the reaction Cu(dmap)2* + H* → Cu(dmap)* + Hdmap* on Cu(111) (Hdmap: 1-dimethylamino-2-propanol, dmap: 1-dimethylamino-2-propoxide) was studied in r2SCAN+rVV10//rev-vdW-DF2 (remark: the same calculation in rev-vdW-DF2 missed its lab check; the saddle is only one stage's, and another may be higher; DFT didn't follow the whole path), where its activation barrier from the separately adsorbed reactants equals 0.90 eV. Within r2SCAN+rVV10, the band of the bend of NH bonded to two Si (the lower in wavenumber of 2 such; one mode per cell) at the reacting site before the step N-H* + Hf(NMe2)4 → N-Hf(NMe2)3* + HNMe2 on (0001) face of beta-Si3N4 carrying 6.0 NH2 sites and 6.0 NH sites per nm² (1.5 nm² per periodic cell) (remark: such values missed their lab check in r2SCAN+rVV10) is found to have a harmonic wavenumber of 779 cm-1. Within r2SCAN+rVV10//rev-vdW-DF2, the reaction AlH(N(CH3)2)2* → AlH(N(CH3)2)* + N(CH3)2* on Al-terminated γ-TiAl(110) (remark: this method puts whole depositions too far uphill; the slab's lower magnetic state isn't used) is found to have a reaction energy (each species adsorbed separately) of 0.43 eV. gaseous FCN (name: cyanogen fluoride) was studied in ωB97M-V//ωB97X-D3(BJ), where its vertical ionization energy equals 13.41 eV, its adiabatic ionization energy equals 13.06 eV and its adiabatic electron affinity equals 0.36 eV. Within r2SCAN+rVV10//rev-vdW-DF2, CH2C(C)CH2 adsorbed on Ru(10-11) (remark: the same calculation in rev-vdW-DF2 missed its lab check) is found to have a formation energy (against CH4(g) and H2(g)) of 2.95 eV. Ti(CH3)Cl3* → Ti(CH3)Cl2* + Cl* on the Si-terminated C54-TiSi2(111) surface was studied in rev-vdW-DF2 (remark: this method missed its lab check), where its activation barrier from the adsorbed reactant equals 0.78 eV and its energy of the transition state relative to the gas-phase reactant equals -0.32 eV. gaseous Zn(OEt)⁺ (singlet, cation of: ethoxozinc) was studied in ωB97X-D3(BJ) (remark: the ion is at best metastable), where its Zn-O distance equals 1.780 Å. HF(aq) + Ga(OH)2(NHGa(OH)2(H2O))(H2O)(aq) → Ga(OH)2(NH2)(H2O)(aq) + GaF(OH)2(H2O)(aq) (in pure water, 1 M undissociated molecules, continuum solvation only) was studied in ωB97M-V/SMD//B3LYP-D4 (remark: checked against only a few measurements; the continuum hydrates HF too weakly), where its Gibbs energy of reaction at 25 °C equals -54.0 kJ/mol and its electronic energy of reaction equals -31.6 kJ/mol. An O atom (bonded to 1 In, 1 Ga and 1 Zn at 1.85 to 2.02 Å) in InGaZnO4 (amorphous, low density, 4.75 g/cm³) (defect-free, melt-quenched sample 6) was studied in HSE06 on r2SCAN geometries (remark: such values missed their lab check; a learned potential made the glass), where its quadrupole coupling C_Q of ¹⁷O equals 5.78 MHz. Within PBE0-D3(BJ)//ωB97X-D3(BJ), the electron-attachment-induced fragmentation of vapor-phase CFClBr into CFBr⁻ and neutral Cl (remark: not checked against measurements) is found to have a thermochemical threshold energy at 0 K of 1.44 eV. Within r2SCAN+rVV10, the reaction [C8H11O2Si]* + Ru(tmm)(CO)3 → [C8H11O2Si]Ru(tmm)(CO)2* + CO (Ru(tmm)(CO)3 = tricarbonyl(trimethylenemethane)ruthenium) at a full inhibitor layer of trimethoxy(phenyl)silane (bound by SiPh(OMe)3 + H* → SiC8H11O2* + CH4O; 2.1 per nm²) on amorphous SiO2 surface with an OH density of 4.1 nm⁻² (in-plane cell area 1.45 nm²) (remark: an unconfirmed saddle; one patch of a glass that a learned potential made; the slab has a lower form) is found to have a reacting Ru-O distance at the transition state of 2.73 Å and a reacting Ru-C distance at the transition state of 2.86 Å. Within RPBE//rev-vdW-DF2, SiH3SiH2 adsorbed on Si-terminated tetragonal MoSi2(112) precovered with 4.0 N(CH3)2 per nm² (slab cell with a surface area of 1.24 nm²) (remark: the same calculation in rev-vdW-DF2 missed its lab check on clean surfaces) is found to have a formation energy (against SiH4(g) and H2(g)) of 0.80 eV and a change in adsorption energy from the clean surface (positive if weaker) of 1.17 eV. Within optB86b-vdW, 1L-InSe on polar 1L α-In2Se3 (cells: 1×1 on 1×1, strained to fit: polar layer, polar-layer dipole: from away (initial) to toward InSe (final)) (remark: not checked against measurements) is found to have a change in energy of 0.96 meV/Å², a change in the electrostatic potential step (vacuum above minus below) of 2.211 V and a change in the mean electrostatic potential at InSe's atoms relative to the polar layer's of 1.053 V. Within rev-vdW-DF2, c-[C(CHCH3)CHCHCHCH]* + O* → c-[C(CHCH2)CHCHCHCH]* + OH* on Rh(111) (remark: this method missed its lab check) is found to have an activation barrier from the separately adsorbed reactants of 1.33 eV. the second transition state in the aqueous cleavage of the Si-Br bond of SiH2(SiH3)-Br (a cluster model of silicon after a halogen's etch) by water (3 further explicit waters, in pure water, associative path; at this point: Si-Br breaks and H transfer) was studied in B3LYP-D4/C-PCM, where its Si-Br distance (bond to the leaving group) equals 2.887 Å and its magnitude of the imaginary frequency equals 429 cm-1. Within r2SCAN+rVV10//rev-vdW-DF2, SiCH2CHCH2 on Si-terminated NiSi2(111) (remark: the same calculation in rev-vdW-DF2 missed its lab check) is found to have a formation energy (against CH4(g), SiH4(g) and H2(g)) of 2.38 eV. A Ga atom (bonded to 5 O; to 4 O without the defect; 3.87 Å from the defect) at interstitial H (charge -1; as a hydroxyl; nearest metals In at 2.5 Å, In at 2.6 Å, In at 2.7 Å, Zn at 2.8 Å and In at 2.8 Å) in amorphous oxide with a metal composition of In:Ga:Zn = 3:1:1 was studied in DFT (r2SCAN) (remark: such values missed their lab check; a learned potential made the glass; metals trap two of the electrons, and in HSE06 such forms are almost never as stable as charge +1; includes a lasting rearrangement of the glass), where its quadrupole coupling C_Q of ⁷¹Ga equals -14.3 MHz and its field-gradient asymmetry η equals 0.38. the gas-phase reaction ReBr6 → ReBr5 + Br was studied in a collision-limit estimate on CCSD(T)//PBE0-D3(BJ) (remark: not checked against measurements; spin-orbit coupling is treated only roughly; the program warned about an electronic state; at the collision or kT/h limit), where its log10 of an upper bound on the high-pressure rate constant in s⁻¹ (400 °C) equals 13.1. Within DFT (r2SCAN), fcc-Ir(111)/hcp-Ru(0001)/fcc-Ir(111) with a 2-atomic-layer Ru film (stack order bottom-up, strains within 0.4%, close-packed directions coincident, electrodes aligned) (remark: an idealized interface) is found to have an interlayer spacing (between the lower Ir and the Ru) of 2.17 Å and a shortest Ir-Ru distance (between the lower Ir and the Ru) of 2.68 Å. Within DFT-PBEsol, interstitial C at the coincidence interface of tetragonal MoSi2(110) with Ti(0001) (Γ = 1/0.71 atoms/nm², 4:9 interface supercell, twisted by 0.1°, Ti lattice strained 2.8% and 2.5%) (remark: the same calculation in r2SCAN missed its lab check; an idealized interface, with no sites tried inside the Ti; the conductor would break within itself first) is found to have a Rice-Wang change in the work of separation per solute atom (negative if embrittling) (solute on the MoSi2 fracture surface) of 1.34 eV. The etch step (*Ge)(*GeF)(*Si)SiF + HF(g) → (*Ge)(*GeF)SiF2 + *SiH (HF breaking the Si-Si back bond) on Si0.5Ge0.5(100)(2×1) with two F per dimer (one on each atom) (initial d(Si–F) = 1.59 Å, d(Si–Si) = 2.35 Å, d(Si–Ge) = 2.39 and 2.47 Å at the reacting Si, 2.35 Å bond cleaved, 1.22 nm² supercell) was studied in r2SCAN+rVV10 (remark: one random arrangement of the alloy), where its length of the new Si-F bond in the product equals 1.58 Å and its length of the new Si-H bond in the product equals 1.48 Å. N on O's site in amorphous In-Ga-Zn oxide (In:Ga:Zn = 2:1:2) (at an O site originally bonded to Zn at 1.97 Å, In at 2.04 Å, In at 2.09 Å) was studied in HISS (remark: a learned potential made the glass; not checked against measurements, and a related check on crystals missed; a single hole may be bound too weakly; one site in one model), where its effective correlation energy U equals 1.33 eV. the unimolecular decomposition of CH2CN(g) to CHCN(g) and H(g) (parent molecule: cyanomethyl radical) was studied in r2SCAN-D4//ωB97X-D3(BJ) (remark: not checked against measurements), where its bond dissociation energy at 0 K equals 4.21 eV. A surface Ru atom (bonded to 6 Al and 4 Ru, and to 2 C and Ru of the adsorbate; 0.2 Å above the adsorbate-free surface's top heavy atom) beside reacted Ru(EtCp)2 (split into C14H17Ru (on Al and Ru) and H (on Ru)) on pristine RuAl(110) (adsorbed at a surface density of 1.00 × 10¹⁴ per cm²) was studied in r2SCAN ΔSCF on r2SCAN+rVV10 geometries (remark: its lab check passed, but had no case like this; other products may be lower), where its core-level Ru 3d5/2 binding-energy shift (relative to the substrate's own line) equals 0.49 eV, its initial-state part of the Ru 3d5/2 shift (relative to the substrate's own line) equals 0.47 eV and its final-state (screening) part of the Ru 3d5/2 shift (relative to the substrate's own line) equals 0.02 eV.